Within PBEsol on r2SCAN+rVV10 geometries, a ferroelectric o-phase (Pca21) Hf0.5Zr0.5O2 (111) layer between two grounded Ru (0001) contacts (6 cation planes, ordered alloy, hcp Ru strained to fit the film, single-domain abrupt model, P vs cubic fluorite, top-interface electrode layer of Mo instead of Ru, P↑ toward the top) (remark: not checked against measurements) is found to have a shift of the electron Schottky barrier at the upper interface relative to the unmodified interface of -0.65 eV.
Within TASK on r2SCAN+rVV10 geometries, a shorted capacitor of wurtzite Al0.67Sc0.33N (0001) between Pt(111) electrodes (8 cation planes thick, ordered alloy with zigzag chains of the rarer cation, fcc Pt strained to fit the film, abrupt single-domain model, with W in place of the metal of the electrode's first plane at its top interface, polarized toward the top interface) (remark: not checked against measurements; an electrode reconstructed) is found to have a shift of the electron Schottky barrier at the upper interface relative to the unmodified interface of -0.80 eV.
a zero-bias junction of w-Al0.67Sc0.33N(0001) with Ti-terminated TiN(111) on both sides (8-cation-plane film with zigzag chains of the minority cation, rock-salt TiN strained to the film lattice, abrupt single-domain model, top interface with Mo substituted for the electrode's first-plane metal, P directed away from it) was studied in RPBE on r2SCAN+rVV10 geometries (remark: not checked against measurements; the electrode is strained by up to 5.6%; an electrode reconstructed), where its shift of the electron Schottky barrier at the upper interface relative to the unmodified interface equals 0.11 eV.